Si3Ge in the P-4m2 structure with 0.694% substitution of Si by Ga (2.5×10²⁰ cm⁻³), long-range-ordered alloy, q = 0 dopant with periodic images, nearest neighbors 2 Si and 2 Ge, r2SCAN lattice of the undoped host, site point group mm2, no SOC
functional: DFT-r2SCAN
remark: not checked against measurements; another form is close in energy, and other methods may prefer it
Γ→Z conduction valley energy at fraction 0.33 relative to the conduction band edge (undoped host): 0.189 eV
change upon doping in the energy offset from the CBM of the conduction valley at fractional position 0.33 on the path from Γ to Z: -0.002 eV